Simulation summary

## bare (100) face of TiN, reaction [C6H5O]* + Ru(tmm)(CO)3 → [C6H5O]Ru(tmm)(CO)2* + CO (Ru(tmm)(CO)3 = tricarbonyl(trimethylenemethane)ruthenium) at a full inhibitor layer of phenol (bound by phenol → C6H5O* + ½ H2; 5.6 per nm²), less one molecule per cell,, 1.78 nm² cell
r2SCAN+rVV10 results
remark: not checked against measurements; from a constrained structure, not a true saddle
apparent barrier (transition state vs. separated reactants): 6.56 eV
activation energy Ea referenced to the adsorbed state: 7.33 eV

## pristine Cu(111), tris(tert-butoxy)(hydroxy)silane adsorbed, 1.48 nm² cell
optB88-vdW//r2SCAN+rVV10 results
remark: not checked against measurements
E_ads of the molecule (negative = bound): -1.22 eV

## bare amorphous HfO2, bis(ethylbenzene)molybdenum adsorbed, 1.19 nm² cell
HSE06-D3(BJ)//r2SCAN+rVV10 results
remark: not checked against measurements; crowded by its periodic images; one patch of a glass that a learned potential made
E_ads of the molecule (negative = bound): -1.88 eV

## amorphous SiO2 surface with an OH density of 4.1 nm⁻², reaction O-[C3H9Si]* + TiI4 → O-TiI3* + [C3H9Si]I at a full inhibitor layer of (dimethylamino)trimethylsilane (bound by SiMe3(NMe2) + H* → SiC3H9* + C2H7N; 2.8 per nm²), less one molecule per cell,, 1.45 nm² cell
r2SCAN+rVV10 results
remark: not checked against measurements; one patch of a glass that a learned potential made; the slab has a lower form
apparent barrier (transition state vs. separated reactants): 1.64 eV
activation energy Ea referenced to the adsorbed state: 2.20 eV
E(adsorbed products) − E(separated reactants): -0.05 eV
reaction energy from the separated reactants to the separated products: -0.03 eV

## a-Ta2O5:OH (4.7 per nm²) with O-Ru(cymene)(chd·H)* from the O-H* + Ru(cymene)(chd) step, reaction Ru(cymene)(chd·H)* + H2 → RuH(cymene)(chd·H)* + H* (with that H on an atom that held the fragment), 1.27 nm² cell
HSE06-D3(BJ)//r2SCAN+rVV10 results
remark: not checked against measurements; a product has no bond to the surface, and might desorb; one patch of a glass that a learned potential made; other bonds change too; the slab has a lower form
E(adsorbed products) − E(separated reactants): -0.52 eV

## pristine Ru(0001), TiI4 adsorbed on a full inhibitor layer of aniline (bound by aniline → C6H6N* + ½ H2; 1.9 per nm²), 1.57 nm² cell
r2SCAN+rVV10 results
d_min(I_molecule–Ru_surface): 2.71 Å
d_min(Ti_molecule–Ru_surface): 2.41 Å
vertical distance of the precursor's Ti above the undisturbed layer's highest heavy atom: -0.1 Å
Bader net charge of the adsorbate: -0.17 e

## amorphous Si3N4 slab terminated by F (4.3 per nm²) and NH (4.3 per nm²), bis(ethylcyclopentadienyl)ruthenium adsorbed, 1.16 nm² cell, gas at 10 Pa
transition-state theory on HSE06-D3(BJ)//r2SCAN+rVV10 results
remark: not checked against measurements; crowded by its periodic images; one patch of a glass that a learned potential made; the slab has a lower form
common logarithm of the fraction of sites occupied by the intact molecule at equilibrium at 250 °C, disregarding reactions: -4.6

## (110) face of silicon in which every outermost atom carries one hydrogen atom, tricarbonyl(2,3-dimethylbutadiene)ruthenium adsorbed, 1.25 nm² cell
r2SCAN+rVV10 results
μ_cell(after adsorption) − μ_cell(before adsorption), positive for the positive end outward: 0.01 e Å
adsorption-energy ZPE correction: 0.01 eV
entropy change on adsorption (harmonic approximation, 250 °C, 1 bar): -187 J/(mol K)

## Cu2O(100) with 5.6 bridging OH per nm² (a model of copper's native oxide), carrying the product of O-H* + Mo(NtBu)2(NMe2)2 → O-Mo(NtBu)2(NMe2)* + HNMe2, reaction Mo(NtBu)2(NMe2)* + H2 → MoH(NtBu)2* + HNMe2, 1.43 nm² cell
rev-vdW-DF2//r2SCAN+rVV10 results
remark: not checked against measurements; a higher saddle may lie on the way; an approximate top, which may be no true saddle
activation energy Ea referenced to the adsorbed state: 0.91 eV
apparent barrier (transition state vs. separated reactants): 0.83 eV

## amorphous MoO3 with 4.1 OH per nm² (a model of molybdenum's native oxide), reaction O-H* + Ru(EtCp)2 → O-Ru(EtCp)* + EtCpH (Ru(EtCp)2 = bis(ethylcyclopentadienyl)ruthenium) at a full inhibitor layer of ethanol (bound by EtOH + OH* → C2H5O* + H2O; 3.4 per nm²), less one molecule per cell,, 1.46 nm² cell
optB88-vdW//r2SCAN+rVV10 results
remark: not checked against measurements; from a constrained structure, not a true saddle; one patch of a glass that a learned potential made; the adsorbed precursor is ionized, so this holds only at about one per cell
activation energy Ea referenced to the adsorbed state: 1.48 eV

## pristine W(110), H2 adsorbed on a full inhibitor layer of ethanethiol (bound by EtSH → C2H5S* + ½ H2; 6.1 per nm²), 1.48 nm² cell
r2SCAN+rVV10 results
remark: this method missed its lab check on layers' densities and losses
E_ads of the molecule (negative = bound): -0.03 eV

## Si0.5Ge0.5(100)-(2×1):H (1 H per dimer atom), reaction MoCl5 → MoCl4* + Cl* (opening one of the surface's Si-Ge bonds), 1.22 nm² cell, gas at 10 Pa
transition-state theory on r2SCAN+rVV10 results
remark: this method missed its lab check on sticking probabilities; a higher saddle may lie on the way; its electronic state is in doubt; one random arrangement of the alloy; other bonds change too; the product can fall back, so it assumes a further step that takes 1 s; with estimated vibrations
log10(r_net / s⁻¹) per site at 150 °C, competing reactions neglected: -1.6
log10(r_net / s⁻¹) per site at 250 °C, competing reactions neglected: -2.1
log10(r_net / s⁻¹) per site at 350 °C, competing reactions neglected: -3.8
log10(r_net / s⁻¹) per site at 450 °C, competing reactions neglected: -5.1

## pristine amorphous Al2O3, bis(ethylcyclopentadienyl)ruthenium adsorbed on a full inhibitor layer of aniline (bound by aniline → C6H6N* + H*; 2.7 per nm²), less one molecule per cell,, 1.11 nm² cell
transition-state theory on optB88-vdW//r2SCAN+rVV10 results
remark: not checked against measurements; crowded by its periodic images; one patch of a glass that a learned potential made; with estimated vibrations
Arrhenius activation energy of molecular desorption at 250 °C: 1.56 eV
decadic logarithm of the molecular desorption rate constant in s⁻¹ at 150 °C: -0.4
decadic logarithm of the molecular desorption rate constant in s⁻¹ at 250 °C: 3.2
decadic logarithm of the molecular desorption rate constant in s⁻¹ at 350 °C: 5.6

## uncovered cubic TaN(100) in a distorted form, reaction Hf(NMe2)4 → C8H23HfN4* + H* (by C-H scission, on the surface's metal atoms; Hf(NMe2)4 = tetrakis(dimethylamido)hafnium) at a full inhibitor layer of 3-hexyne (bound by hexyne → C6H9* + ½ H2; 3.2 per nm²), 1.54 nm² cell
rev-vdW-DF2//r2SCAN+rVV10 results
remark: not checked against measurements; a product has no bond to the surface, and might desorb; its electronic state is in doubt; the ideal slab's distortion is peculiar to this cell
E(adsorbed products) − E(separated reactants): 0.42 eV

## pristine Co(0001), reaction RuCp2 → Ru(C5H5)* + C5H5* (RuCp2 = bis(cyclopentadienyl)ruthenium), 0.84 nm² cell, gas at 10 Pa
transition-state theory on optB88-vdW//r2SCAN+rVV10 results
remark: r2SCAN+rVV10 missed its lab check on sticking probabilities; a higher saddle may lie on the way; crowded by its periodic images; the adsorbed molecule has a nearly broken bond
lg(k/s⁻¹) for the reaction starting from the adsorbed state, 250 °C: 4.5

## pristine Mo(110), reaction [O]* + Mo(cht)(CO)3 → [O]Mo(cht)(CO)2* + CO (Mo(cht)(CO)3 = tricarbonyl(cycloheptatriene)molybdenum) at a full inhibitor layer of acetic acid (bound by AcOH → C2H3O* + O* + ½ H2; 3.9 per nm²), 1.54 nm² cell
rev-vdW-DF2//r2SCAN+rVV10 results
remark: not checked against measurements
reaction energy from the separated reactants to the separated products: 1.14 eV

## wurtzite CoO(0001) with 5.7 bridging OH per nm² (a model of cobalt's native oxide), reaction [C6H6N]* + MoO2Cl2 → Cl* + [C6H6N]MoO2Cl at a full inhibitor layer of aniline (bound by aniline + OH* → C6H6N* + H2O; 3.6 per nm²), less one molecule per cell,, 1.40 nm² cell
HSE06-D3(BJ)//r2SCAN+rVV10 results
remark: not checked against measurements; an unconfirmed saddle
apparent barrier (transition state vs. separated reactants): -1.58 eV
activation energy Ea referenced to the adsorbed state: 0.59 eV